Computed values

LDA gives rhombohedral Pb3ZnS2Se2 (space group R3m) an E_f of -0.61 eV atom⁻¹.
PET-MAD-S 1.6+D3(BJ) (machine-learned potential) predicts that InGa4Sb3P2 (space group Imm2) has an E_f of -0.26 eV atom⁻¹.
OFR2 gives rhombohedral ordered PbSe0.8Te0.2 (space group R-3m) (remark: doubtful) a hole eff. mass (directional harmonic avg.) of 0.142 m_0.
PBEsol predicts that monoclinic Y6P3TeSe2 (space group C2/m) has an E_f of -1.78 eV atom⁻¹.
PBEsol gives In4AlGaN4Sb2 (space group P1) a computed band gap of 0.00 eV.
HISS gives monoclinic ZnCdAl2Ga2O8 (space group C2/m) (remark: doubtful) a hole eff. mass (directional harmonic avg.) of 1.404 m_0.
v2-sregTM gives PbSi4C5 (space group I-4) an electron effective mass of 0.35 m_0.
r2SCAN gives GaHBr (space group C2/m) a computed direct band gap of 2.899 eV.
r2SCAN gives kesterite Cu2ZnGeS4 (space group I-4) (+3% biaxial strain in the (100) plane) an E(ε) − E(0) of 10.16 meV atom⁻¹ and an average in-plane stress (σ_xx + σ_yy)/2 (tensile > 0) of 2.869 GPa.
PET-OMat-S (machine-learned potential) gives tetragonal Ir4Pt2NiRhAl4 (space group I4mm) a transverse elastic wave velocity in the polycrystal of 2.482 km/s and a Debye characteristic temperature from elastic data of 343.8 K.
SevenNet-l3i5 (machine-learned potential) predicts that rhombohedral Mg3Nb2 (space group R-3m) (remark: without LO-TO splitting) has an ω_max(Γ) of 228 cm^-1.
r2SCAN gives monoclinic barium aluminate (BaAl2O4) (space group C2) (remark: doubtful) a softest optical mode frequency at q = 0 (negative if unstable) of 62.10 cm^-1, an orientationally averaged electronic relative permittivity ε_r,∞ of 2.856 and an orientationally averaged refractive index in the long-wavelength limit of 1.690. In the lab, BaAl2O4 (P63) shows a refractive index of 1.683 (at 589 nm).
HISS predicts that Zr2HfN3 (space group Immm) (on the lattice of Zr2NbN3) has a computed band gap of 0.00 eV.
LDA gives cubic magnesium orthosilicate (Mg2SiO4) (space group Fd-3m) a computed direct band gap of 5.042 eV. Experimentally, Mg2SiO4 (forsterite, Pnma) has a band gap of 8.8 eV (298 K, approximate value).
PBEsol gives cadmium thiogallate (CdGa2S4) a softest optical mode frequency at q = 0 (negative if unstable) of 81.56 cm^-1.
HSEsol predicts that trigonal Hg2ZnSe3 (space group P3m1) (at 4 GPa) has a computed band gap of 0.45 eV.
mBEEF gives tetragonal Y2VAsO8 (space group I-4m2) an electron effective mass of 2.33 m_0.
SOGGA11 predicts that tetragonal AgCuZnSiSe4 (space group I-4) has an electron effective mass of 0.12 m_0.
HSE06 predicts that monoclinic Al5N3As2 (space group Cm) has an E_f of -0.83 eV atom⁻¹.
SevenNet-0 (machine-learned potential) predicts that tetragonal ZrTaRu2 (space group P4/mmm) has an incompressibility of 170 GPa.
HSE06 predicts that tetragonal Ag2InGaS4 (space group I-4) has a computed direct band gap of 1.853 eV.
HSE06 predicts that chalcopyrite CuBSe2 (-1.5% biaxial strain in the (100) plane) has a computed direct band gap of 2.270 eV, an E(ε) − E(0) of 3.637 meV atom⁻¹ and an average in-plane stress (σ_xx + σ_yy)/2 (tensile > 0) of -2.316 GPa.
LAK gives HfPtPd2 (space group I4/mmm) an E_f of -0.84 eV atom⁻¹.
PBEsol gives rock-salt yttrium nitride (+1.2% shear strain between [001] and [110]) (remark: without LO-TO splitting) an ω_max(Γ) of 196 cm^-1.
HSE06 gives hexagonal Ti4InSiN2 (space group P-6m2) an electronic DOS in a window of about ±0.2 eV centered on the Fermi energy of 0.392 states/eV per atom, a G_VRH of 106.1 GPa, a Young's modulus (Voigt–Reuss–Hill average) of 265.1 GPa, a single-crystal elastic constant C11 of 300.1 GPa, a single-crystal elastic constant C12 of 84.15 GPa and a single-crystal elastic constant C13 of 129.8 GPa.
r²SCAN+D4 predicts that tetragonal Ca2CdZn2Te5 (space group I-4m2) has a computed band gap of 1.73 eV.
PET-MAD-S 1.6 (machine-learned potential) predicts that Si6GeCSn4 (space group C2) (+2.4% biaxial strain in the (001) plane) has a mean atomic volume of 23.2 Å³/atom.
r2SCAN predicts that monoclinic Zn2HgSe2Te (space group Cm) (+1.5% shear strain between [100] and [010]) (remark: without LO-TO splitting) has an ω_max(Γ) of 211 cm^-1.
r²SCANh predicts that FrOsF6 (space group R-3m) has a maximum site-projected spin moment of 1.708 μB.
PBEsol gives monoclinic SrPdO3 (space group C2/m) a static dielectric constant κ of 17.2.
PBEsol predicts that rhombohedral Nb3Mo4 (space group R-3m) has a single-crystal elastic constant C33 of 312.6 GPa, a single-crystal elastic constant C44 of 117.9 GPa, an isotropic Poisson ratio (VRH) of 0.322, a v_L (polycrystal) of 6.142 km/s, a transverse elastic wave velocity in the polycrystal of 3.146 km/s and a Debye characteristic temperature from elastic data of 414.8 K.
r²SCAN+D3(BJ) predicts that trigonal TeP2O6F2 (space group P-3) has a hole eff. mass (directional harmonic avg.) of 3.147 m_0.